{"formula": "Zr2MoB6", "sg": "P6/mmm", "case": "(10-10) surface, 13.9 Å film", "xc": "SG4", "calculated band gap [eV]": 0.00}
{"formula": "Sr2Pb", "sg": "Pnma", "case": "(001) surface, 5.0 Å film", "xc": "HISS+SOC", "remark": "doubtful: the gap is so narrow that the bands may be crossed or inverted", "calculated band gap [eV]": 0.12}
{"formula": "WReS₂Te₂", "sg": "Cm", "xc": "HSE12s", "calculated band gap [eV]": 0.00}
{"formula": "WInO₄", "sg": "Cmmm", "case": "(0 1 0)-oriented surface, 10.5-Å-thick slab", "xc": "PBEsol", "calculated band gap [eV]": 0.00}
{"formula": "Pt₃Ag₂", "case": "(0001) slab, roughly 12 Å in thickness, outermost Pt sites occupied by Ni", "xc": "PBEsol+DMFT", "calculated band gap [eV]": 0.00}
{"formula": "Pd4Ni", "sg": "I4/mmm", "case": "(101) surface, 8.1 Å film", "xc": "PBEsol", "calculated band gap [eV]": 0.00}
{"formula": "ScPtCu", "sg": "I4mm", "case": "(100) surface, 8.4 Å film", "xc": "HSE06", "calculated band gap [eV]": 0.00}
{"formula": "LaYCrN4", "sg": "P21/m", "case": "(100) surface, 10.5 Å film", "xc": "HSE06", "calculated band gap [eV]": 2.09}
{"formula": "WTiSiC₃", "sg": "P3m1", "case": "(112̄0)-oriented surface, 6.3-Å-thick slab", "xc": "HSE06", "remark": "doubtful", "calculated band gap [eV]": 0.25}
{"formula": "NiAu₅", "case": "(100) slab, thickness ≈ 13 Å, indexed as {100} in the underlying tetragonal cell", "xc": "PBEsol", "calculated band gap [eV]": 0.00}
{"formula": "Ca₂HgBr₆", "sg": "C2/m", "case": "nanosheet, 3-layer stack", "xc": "rVV10", "calculated band gap [eV]": 1.81}
{"formula": "HfZr₃SiC₂", "sg": "Cmcm", "xc": "r2SCAN+SOC", "calculated band gap [eV]": 0.00}
{"formula": "CdNiF₄", "sg": "Cmmm", "case": "(0 1 0)-oriented surface, 10.4-Å-thick slab", "xc": "HSE06", "calculated band gap [eV]": 4.13}
{"formula": "CaZn2Al2", "sg": "I4/mmm", "xc": "HISS", "calculated band gap [eV]": 0.00}
{"formula": "PdNiAuIn₂", "sg": "P3m1", "case": "(112̄0)-oriented surface, 6.5-Å-thick slab", "xc": "HISS", "calculated band gap [eV]": 0.00}
{"formula": "Ba3SrNi2H8", "sg": "Amm2", "xc": "HSE06", "calculated band gap [eV]": 0.90}
{"formula": "ErHCl", "sg": "R3̄m", "xc": "HSE06+D3(BJ)", "calculated band gap [eV]": 0.00}
{"formula": "MgGaAs", "sg": "C2", "case": "(0 0 1)-oriented surface, 15.0-Å-thick slab", "xc": "PBEsol", "calculated band gap [eV]": 0.00}
{"formula": "Ta₃W", "sg": "R3̄m", "case": "(0001)-oriented surface, 5.6-Å-thick slab", "xc": "HSE06", "calculated band gap [eV]": 0.00}
{"formula": "Y2Sb", "sg": "P4/nmm", "case": "(101) surface, 11.7 Å film", "xc": "r²SCAN", "calculated band gap [eV]": 0.00}
{"formula": "TlGeSbBr₆", "sg": "P312", "xc": "HSE06", "calculated band gap [eV]": 2.78}
{"formula": "PdPbF6", "sg": "R-3m", "case": "(11-20) surface, 11.0 Å film", "xc": "r2SCAN+rVV10", "calculated band gap [eV]": 1.49}
{"formula": "YHfCoAs₂", "sg": "P6₃mc", "xc": "HSE06", "calculated band gap [eV]": 0.30}
{"formula": "V₃W₂Al", "sg": "P4/mmm", "case": "(1 1 0)-oriented surface, 8.8-Å-thick slab", "xc": "HSE06", "calculated band gap [eV]": 0.00}
{"formula": "Pd₃PtSi₈", "sg": "C2/m", "xc": "PBEsol", "calculated band gap [eV]": 0.00}
{"formula": "MgNiO₃", "sg": "Pnma", "case": "(1 0 0)-oriented surface, 5.1-Å-thick slab", "xc": "AM05", "calculated band gap [eV]": 0.35}
{"formula": "Hg₃S₂Te", "sg": "Cc", "xc": "r²SCAN", "calculated band gap [eV]": 0.00}
{"formula": "HfZrCoNi", "sg": "Amm2", "case": "(1 1 0)-oriented surface, 5.0-Å-thick slab", "xc": "HSE06", "calculated band gap [eV]": 0.00}
{"formula": "Ag₂Cu₂Cd₂SnGeSe₈", "sg": "C2", "xc": "HSE06", "calculated band gap [eV]": 0.68}
{"formula": "InSbTe2", "sg": "P21/m", "xc": "HSE06", "calculated band gap [eV]": 0.00}
{"formula": "CrTiZrN₃", "sg": "I4mm", "case": "(1 1 0)-oriented surface, 6.5-Å-thick slab", "xc": "HSE12", "calculated band gap [eV]": 0.00}
{"formula": "Rh₂MoO₆", "sg": "P4₂/mnm", "xc": "TM", "calculated band gap [eV]": 0.00}